DFT results

DFT-r2SCAN gives the (1 0 0) Rh2Si surface [Pnma] (Co2Si-type structure, axes b < a < c, 16.4 Å slab, relaxed in the 1×1 cell, cut between atomic planes 0.72 Å apart, with Rh outermost on both sides, on one of the slab's two faces, for the Rh atom 0.94 Å below the outermost atom) an outward relaxation relative to the bulk-terminated position of 0.03 Å, a lateral displacement relative to the bulk-terminated position of 0.06 Å, a Bader charge of -0.57 e and a nearest Rh–Si separation of 2.395 Å.
DFT-r2SCAN gives the (1 1 1) BP surface [F-43m] (outermost P atom on the P-terminated side of a relaxed B/P-terminated slab, 18.3 Å thick, 1×1 surface cell, interlayer spacing 1.96 Å at the cut) (remark: may depend on the slab's thickness) an outward relaxation relative to the bulk-terminated position of -0.09 Å, a lateral displacement relative to the bulk-terminated position of 0.00 Å, a Bader charge of -0.48 e, a nearest P–B separation of 1.93 Å and a site-resolved magnetic moment of 0.00 Bohr magnetons.